First-principles data

crystal, symmetry, system, functional, remark, surface energy [J/m²]
(112) orthorhombic AlBMgO4 surface, #62, -, r2SCAN+rVV10, -, 1.85
(112) tetragonal Ga3Mn surface, #136, -, r2SCAN meta-GGA, -, 0.92
(11-20) rhombohedral ordered TlMg6Zn6Te6.5Se6.5 surface, #146, -, r2SCAN meta-GGA, may be polar, 0.47
(101) monoclinic KTaTe3W2 surface, #11, -, r2SCAN+rVV10, -, 0.33
(001) orthorhombic FeNNi7 surface, #51, -, r2SCAN meta-GGA, -, 0.38
(-111) triclinic Ge16MnMoO48Si6 surface, #1, -, r2SCAN meta-GGA, may be polar, 1.17
Ag3Ta4O12, Im-3, (211) surface, r2SCAN meta-GGA, -, 1.16
(131) tetragonal In7Sc5Sn8 surface, #83, -, r2SCAN meta-GGA, -, 0.41
(121) tetragonal Au2Se4SiZn surface, #82, -, r2SCAN meta-GGA, perhaps lowered by a distortion, 0.12
(210) cubic S2Sc5Se6 surface, #212, -, r2SCAN+rVV10, -, 0.65
(22-1) monoclinic Na5Se8VW surface, #5, -, r2SCAN+rVV10, -, 0.28
(01-12) rhombohedral HfOs4Sc2W surface, #166, -, r2SCAN meta-GGA, -, 2.92
(11-23) rhombohedral ordered In0.75Al0.25As surface, #160, -, r2SCAN meta-GGA, may be polar, 0.77
(110) tetragonal HfMgMnO4 surface, #91, -, r2SCAN+U, may be polar, 1.70
(221) L12 titanium trialuminide surface, #221, -, DFT (PBEsol), -, 1.44
(100) tetragonal Ga5ReTi2 surface, #123, a different cut, r2SCAN meta-GGA, -, 1.26
NaLiNb2Te4, C2/m, (11-4) surface, r2SCAN+rVV10, -, 0.45
La3Mg3Ni2Zn, P-62m, "(10-10) surface, no spin", r2SCAN meta-GGA, -, 0.91
(11-21) hexagonal zirconium nickel stannide surface, #189, non-spin-polarized, r2SCAN meta-GGA, -, 1.30
Si2C3H6, R-3c, (10-11) surface, r2SCAN meta-GGA, -, 0.91
MgGaAlO4, Imma, (001) surface, r2SCAN meta-GGA, may be polar, 2.28
(210) pyrite-type osmium(IV) sulfide surface, #205, -, r2SCAN meta-GGA, -, 1.80
(101) orthorhombic Al3SiW2 surface, #20, -, r2SCAN meta-GGA, -, 2.19
karrooite (magnesium dititanate), -, (100)-oriented surface, r2SCAN meta-GGA, -, 1.00
MnAl7Nb7WO32, Pm, (001) surface, r2SCAN meta-GGA, may be polar, 0.88
(102) monoclinic AcClO4W surface, #14, -, r2SCAN meta-GGA, perhaps lowered by a distortion, 0.47
Ce2Ta2C3, C2/m, (001) surface, DFT (PBEsol), -, 1.43
(151) orthorhombic Ag4AlPd5 surface, #65, -, r2SCAN meta-GGA, -, 1.23
(100) cubic Ba8Hf3O24Sb4 surface, #221, -, r2SCAN meta-GGA, may be polar, 1.44
(21-30) trigonal tungsten hexaazide surface, #147, -, r2SCAN+rVV10, perhaps lowered by a distortion, 0.12
Rh2PdGa4, P4/mmm, (100) surface, r2SCAN+rVV10, -, 1.28
(101) tetragonal BaBiBr3Sr2 surface, #123, -, r2SCAN meta-GGA, -, 0.38